DFT results

formula; symmetry; method; colour CIELAB (L*); colour CIELAB (a*); colour CIELAB (b*); colour CIELAB (C*)
Hf3Zr; No. 194; r²SCAN; 81; -4; 0.00; 4